HSE06 + spin-orbit coupling run on In3AlSb4 in I-42m finished: S (undoped, 600 K) = -394 μV K⁻¹, S (undoped, 900 K) = -272 μV K⁻¹
r²SCAN + spin-orbit coupling run on trigonal Bi₂Sr₂Ba in P3̄m1 (remark: The undoped crystal's own electrons and holes change the coefficient by 10 μV/K or more up to 10¹⁸ per cm³ at 900 K, and the second set's often at heavier doping and lower temperature too. Those values hang on the gap, and on giving electrons and holes the same relaxation time. r2SCAN usually makes a gap too narrow. HSE06 gives these bands a gap of 1.01 eV) finished: S (undoped, 600 K) = -262 μV K⁻¹, S (undoped, 900 K) = -302 μV K⁻¹
DFT (r2SCAN) run on tetragonal Au₂CaO₄ in I4₁/a finished: square root of the per-axis mean-square displacement (MSD) of Ca at 0 K = 0.049 Å, square root of the per-axis mean-square displacement (MSD) of Au at 0 K = 0.027 Å, square root of the per-axis mean-square displacement (MSD) of O at 0 K = 0.053 Å
r²SCAN + spin-orbit coupling run on monoclinic PdTa₂Se₆ in C2/m (remark: The undoped crystal's own electrons and holes change the coefficient by 10 μV/K or more up to 10²⁰ per cm³ at 300 K, up to 10²⁰ at 600 K and up to 10²¹ at 900 K, and the second set's often at heavier doping and lower temperature too. Those values, of which some even have their sign reversed, hang on the overlap, and on giving electrons and holes the same relaxation time. r2SCAN can close a real gap. HSE06 gives these bands no gap) finished: intrinsic Seebeck coefficient along the direction of highest electrical conductivity at 300 K = -15 μV K⁻¹, intrinsic Seebeck coefficient along the direction of highest electrical conductivity at 600 K = -12 μV K⁻¹, intrinsic Seebeck coefficient along the direction of highest electrical conductivity at 900 K = -11 μV K⁻¹, thermoelectric power of the undoped crystal along its second-best conducting axis at 300 K = -22 μV K⁻¹, thermoelectric power of the undoped crystal along its second-best conducting axis at 600 K = -38 μV K⁻¹, thermoelectric power of the undoped crystal along its second-best conducting axis at 900 K = -46 μV K⁻¹
DFT (r2SCAN) run on cubic Cs₂Ba₂C₃O₉ in I2₁3 finished: ε(0) = 7.9
DFT (r2SCAN) run on monoclinic BiGeF₇ in P2₁ (remark: signs depend on the cell's orientation) finished: piezoelectric strain tensor component d14 = -1.3 pC/N, piezoelectric strain tensor component d16 = -5.0 pC/N, piezoelectric strain tensor component d21 = -1.2 pC/N, piezoelectric strain tensor component d22 = -5.9 pC/N, piezoelectric strain tensor component d23 = 0.3 pC/N, piezoelectric strain tensor component d25 = -4.1 pC/N
HSE06 + spin-orbit coupling run on Sr2ZrGeO6 in Fm-3m, holes finished: Seebeck coefficient α for a doping density of 1e+18/cm³ at 600 K = 799 μV K⁻¹, Seebeck coefficient α for a doping density of 1e+19/cm³ at 600 K = 601 μV K⁻¹, Seebeck coefficient α for a doping density of 1e+20/cm³ at 600 K = 403 μV K⁻¹, Seebeck coefficient α for a doping density of 1e+21/cm³ at 600 K = 210 μV K⁻¹
DFT (r2SCAN) run on AgBiW2O8 in I-4, at 300 K finished: cutoff frequency for 50% of the phonon heat transport in 100 nm grains = 51 cm-1, cutoff frequency for 90% of the phonon heat transport in 100 nm grains = 311 cm-1